Calculations on hexagonal Be2Hf in P6/mmm with TASK (remark: not checked against measurements; the lattice has imaginary phonons at 295 K in one or more functionals) yield a spin-summed Fermi surface area of 34.1 Å⁻², a ⟨vF⟩ of 6.36 ×10⁵ m/s and a Fermi-level DOS per atom of 0.446 states/(eV atom).
Calculations on Cl in fcc Ir at the Σ = 11 symmetric tilt boundary, GB plane (113), rotation axis [1-10] (one Ir atom replaced by solute per 0.86 nm² of GB, 0.9 Å from the boundary plane) with r2SCAN (remark: this method missed its lab check) yield a segregation energy from substitutional solution in bulk iridium (negative when the solute is bound) of -1.23 eV.
With optB88-vdW//rev-vdW-DF2, we obtain for SiClF3 adsorbed on Si-terminated hexagonal MoSi2(10-11) (remark: the same calculation in rev-vdW-DF2 missed its lab check on binding energies) a Gibbs free energy change on adsorption (harmonic) at 200 °C and 10 Pa of 0.79 eV, a Gibbs free energy change on adsorption (harmonic) at 300 °C and 10 Pa of 1.02 eV and a Gibbs free energy change on adsorption (harmonic) at 400 °C and 10 Pa of 1.24 eV.
Calculations on the reaction [C6H4N3]* + MoO2Cl2 → Cl* + [C6H4N3]MoO2Cl at a full inhibitor layer of benzotriazole (bound by benzotriazole + NH2* → C6H4N3* + NH3; 3.4 per nm²), less one molecule per cell, on a-Si3N4 with 4.3 NH2/nm² and 4.3 NH/nm² (10 Pa gas pressure, 1.16 nm² cell) with transition-state theory on HSE06-D3(BJ)//r²SCAN+rVV10 (remark: not checked against measurements; its edge-sharing tetrahedra may be unusually reactive; one patch of a glass that a learned potential made; the slab has a lower form; with estimated vibrations) yield a log10 of the rate coefficient for desorption of the gaseous product in s⁻¹ at 400 °C of 12.7.
Calculations on interstitial H next to the N self-interstitial in wurtzite AlN (charge -1, spin 1/2, about Cs symmetry, nucleus: N with 4 Al at 1.82 to 2.00 Å, 2.34 Å from the atom with the most spin) with HSE06 (remark: this charge is never the stable one) yield a ¹⁴N principal hyperfine coupling constant (smallest in magnitude) of 22.0 MHz, a ¹⁴N HFC principal value Aii (second largest in magnitude) of 22.2 MHz, a ¹⁴N HFC tensor principal value of greatest magnitude of 39.9 MHz and a part of the ¹⁴N hyperfine constant a_iso due to core-electron spin polarization of -5.53 MHz.
With r²SCAN-D4//ωB97X-D3(BJ), we obtain for the abstraction InF3(g) + H(g) → InF2(g) + HF(g) (remark: the same calculation in ωB97M-V missed its lab check on activation energies) an activation enthalpy at 298 K relative to the separated reactants on the doublet surface of -24.9 kJ mol⁻¹.
Calculations on a vacancy of Si in HfSiO4 in I41/amd (net spin 2 μB at charge 0 and 1 μB at charge -1) with DD-r²SCAN (remark: the same atoms are lower as another defect; such values missed their lab check) yield an emission FWHM at 0 K for electron capture in charge state 0 of 0.64 eV and a PL FWHM (0 K, hole capture, initial charge -1) of 0.56 eV.
Calculations on aluminum interstitial in amorphous Y2Si2O7 (defect charge +1, EF at mid-gap, mean over cells (lowest-energy site in each)) with PBEsol on r²SCAN geometries (remark: not checked against measurements; a learned potential made the glass) yield an E_sol (ref. bulk Al) of -1.06 eV and a solution energy referenced to the isolated Al atom of -4.87 eV.
With r2SCAN, we obtain for monoclinic HfO2 (P21/c) (polar-phase (011) in-plane lattice, ε∥ = 0%, this phase in its lowest-energy epitaxial orientation) (remark: not checked against measurements) an energy above the polar Pca2_1 film of 46.6 meV per formula unit.
Calculations on interstitial hydrogen in amorphous indium zinc oxide (In:Zn = 5:1) (174-atom supercell, sample 5, EF at the CBM, referenced to ½H2) with HSE06 (remark: a learned potential made the glass; the activation energy is too high, to judge by measurements) yield a combined formation (lowest) and long-range migration energy, E_f + Eb, in the +1 charge state of -0.24 eV.
With RPBE//rev-vdW-DF2, we obtain for Cl transfer from ScCp2Cl* to Al(CH3)2* to form ScCp2* and Al(CH3)2Cl* on Al/Sc-terminated Al3Sc(111) (remark: this method puts whole depositions too far uphill) a reaction energy at infinite separation of the adsorbed species of 0.52 eV.
With CCSD(T)//ωB97X-D3(BJ), we obtain for the gas-phase dissociative ionization e⁻ + GaMe(SiMe3) → GaMe⁺ + SiMe3 + 2 e⁻ (remark: not checked against measurements) a thermodynamic energy threshold E_thr at 0 K of 9.10 eV.